{"compound": "trigonal Bi2GeSb2Te4", "space_group": "P-3m1, no. 164", "method": "r2SCAN+D4", "net magnetic moment μ [Bohr magnetons per atom]": 0.00}